DFT results

Calculations on oxygen on the arsenic site (O_As) in chalcopyrite Ga2AsP (in the growth that favours it most) with r2SCAN with HSE06 band edges yield an energy of formation for net charge +1 with the electron chemical potential at the VBM of 1.33 eV, an energy of formation for net charge 0 with the electron chemical potential at the VBM of 2.51 eV, an energy of formation for net charge -1 with the electron chemical potential at the VBM of 3.47 eV, an energy of formation for net charge -2 with the electron chemical potential at the VBM of 5.86 eV and an energy of formation for net charge -3 with the electron chemical potential at the VBM of 7.94 eV.
Calculations on an oxygen vacancy (V_O) in monoclinic TiSi2O6 in C2/c (site 8f at 0.14 0.49 0.96, in the growth that favours it most) with r2SCAN with HSE06 band edges yield an energy of formation for net charge +2 with the electron chemical potential at the VBM of -5.77 eV, an energy of formation for net charge +1 with the electron chemical potential at the VBM of -2.65 eV and an energy of formation for net charge 0 with the electron chemical potential at the VBM of 1.72 eV.